Simulation summary

HfZrTiN₂ (space group Cm) / MACE-MPA-0 (machine-learned potential) / formation enthalpy -1.49 eV atom⁻¹
MnFe5CoGe (space group P2/m), P2/m order with 32% unlike pairs / GGA-PBEsol / formation enthalpy -0.05 eV atom⁻¹
Ag₅Cu₃ (space group P2/m) / GGA-PBEsol / formation enthalpy 0.07 eV atom⁻¹
BaSrAl₄Te₄Se₄ (space group C222) / r2SCAN meta-GGA / formation enthalpy -1.25 eV atom⁻¹
HfPdCuIn (space group F-43m) / SevenNet-0 (machine-learned potential) / formation enthalpy -0.44 eV atom⁻¹
CaLaBiZrO6 (space group R3) / HSE06 hybrid DFT / formation enthalpy -2.91 eV atom⁻¹
Au₇Si₂ (space group P3̄m1) / BEEF-vdW / formation enthalpy 0.16 eV atom⁻¹
A15 V3Ga (space group Pm-3n), spins ferromagnetic / DFT-LDA (remark: doubtful: it includes the strain energy of another functional's geometry) / formation enthalpy -0.20 eV atom⁻¹
CoAgInSb (space group Pmn2₁) / GGA-PBEsol / formation enthalpy 0.03 eV atom⁻¹
Au₄Ag₂In₃ (space group C2/m) / vdW-DF-cx (remark: doubtful: it relaxed to a cell whose proportions differ from the given one's by over 8%) / formation enthalpy -0.10 eV atom⁻¹
ZrPd5In (space group P4/mmm) / GGA-PBEsol / formation enthalpy -0.64 eV atom⁻¹
CdGa₄O₇ (space group C2/c) / r2SCAN meta-GGA / formation enthalpy -1.95 eV atom⁻¹
SrMnNiSi₂ (space group C2) / HSE06 hybrid DFT (remark: doubtful: it includes the strain energy of another functional's geometry) / formation enthalpy -0.25 eV atom⁻¹
Cd₂Pb₂S₂SeTe (space group Amm2) / GGA-PBEsol / formation enthalpy -0.38 eV atom⁻¹
Ni₅Ge (space group C2/m) / vdW-DF2 (remark: doubtful: it includes the strain energy of another functional's geometry) / formation enthalpy 0.06 eV atom⁻¹
Cd₂SnPbP₃Bi (space group P1) / r2SCAN meta-GGA / formation enthalpy -0.01 eV atom⁻¹